DFT results

DFT-r2SCAN predicts that zinc substituting for copper (Zn_Cu) in Ag₃CuCo₂Sn₂ (R3̄m) (substituted fraction x = 1/4) has an electronic DOS in a window of about ±0.4 eV centered on the Fermi energy of 0.480 states/eV per atom.